Simulation summary

Within PBEsol, Zr2TiV6Mn3 in Immm is found to have an electronic DOS in a window of about ±0.4 eV centered on the Fermi energy of 1.055 states/eV per atom, a Hill-averaged shear modulus GH of 46.45 GPa, a Young's modulus E in the Hill approximation of 128.3 GPa, a formation energy referenced to the Immm phases of TiV2Mn and ZrV2Mn of 3.743 meV/atom, a VRH Poisson's ratio of 0.381 and a polycrystalline longitudinal sound velocity of 5.865 km s⁻¹.
Within OFR2, a substitutional vanadium impurity at the molybdenum site in molybdenum gallium carbide Mo2Ga2C in #194 (6.25% V substitution) is found to have an electronic DOS in a window of about ±0.4 eV centered on the Fermi energy of 0.448 states/eV per atom.
A substitutional bromine impurity at the tellurium site (Br(Te)) in Ca3NTe in #166 (1 in every 7 substituted) was studied in PBEsol, where its electronic DOS in a window of about ±0.4 eV centered on the Fermi energy equals 0.433 states/eV per atom.
Within BEEF-vdW, Hf substituting for Nb (next to 12 Co, 1 Nb and 3 W) in TaNb2WCo8 in P3m1 (1 in 6) is found to have an electronic DOS in a window of about ±0.4 eV centered on the Fermi energy of 1.502 states/eV per atom.
A neutral Ru interstitial in Ca2RuRh3Si4 in P-4m2 (30-atom cell) was studied in r2SCAN, where its electronic DOS in a window of about ±0.4 eV centered on the Fermi energy equals 0.366 states/eV per atom.
A substitutional zirconium impurity at the titanium site (Zr(Ti)) (11-fold site) in titanium silicide Ti2Si3 in #69 (1 in every 12 substituted) was studied in HSE06, where its electronic DOS in a window of about ±0.4 eV centered on the Fermi energy equals 0.241 states/eV per atom.
Within PBEsol, intermetallic SrMg2In9 in #123 (remark: doubtful) is found to have an electronic DOS in a window of about ±0.4 eV centered on the Fermi energy of 0.417 states/eV per atom.
A substitutional tin impurity at the ruthenium site (Sn(Ru)) in ruthenium copper oxide Ru4Cu3O12 in #204 (12.5% Sn substitution) was studied in r²SCAN+rVV10, where its electronic DOS in a window of about ±0.4 eV centered on the Fermi energy equals 0.587 states/eV per atom.